Calculated properties

formula & case & theory & remark & result \\
\hline
aqueous Si-Si bond oxidation reaction SiH$_2$(OH)-Si(SiH$_3$)$_3$ + H$_2$O$_2$ (cluster model of silicon) & reactants plus 3 explicit H2O, etchant conc. 1 M, multistep oxidative route & PBE0-D3(BJ)/SMD//B3LYP-D4 & this method missed its lab check; the change with temperature is unreliable & common logarithm of the transition-state theory (TST) rate per bond per second in 1 molar etchant at 80 °C 0.9 \\
aqueous Si(NH$_2$)$_3$-N(CH$_3$)SiH$_3$ + HF reaction (Si–N cleavage, SiCN cluster model) & plus 3 explicit H2O, etchant conc. 1 M, proceeding associatively & ωB97M-V/C-PCM//B3LYP-D4 & this method missed its lab check; the change with temperature is unreliable; probably overstates the barrier, as another protonated group would leave first; ωB97M-V's Si-N barriers are far below those from measured etch rates & common logarithm of the transition-state theory (TST) rate per bond per second in 1 molar etchant at 80 °C 5.5 \\
hydrolytic Si–N scission by liquid H2O in a Si(NH$_2$)$_2$F-NHSiH$_3$ cluster representing silicon nitride & in neat water with 6 additional explicit waters, associative route & ωB97M-V/C-PCM//B3LYP-D4 & this method missed its lab check; the change with temperature is unreliable; ωB97M-V's Si-N barriers are far below those from measured etch rates & log10 of the reaction rate per bond in 1/s from the Eyring equation for pure water at 80 °C 1.5; log10 of the reaction rate per bond in 1/s from the Eyring equation for pure water at 160 °C 1.5 \\
HF$_2$⁻-mediated Si–N bond breaking in the Si(OH)F$_2$-NHSiH$_3$ cluster model of silicon nitride in water & plus 3 explicit H2O, etchant conc. 1 M, proceeding associatively & LC-ωPBE-D3(BJ)/SMD//B3LYP-D4 & this method missed its lab check; the change with temperature is unreliable; ωB97M-V's Si-N barriers are far below those from measured etch rates & common logarithm of the transition-state theory (TST) rate per bond per second in 1 molar etchant at 80 °C 7.0 \\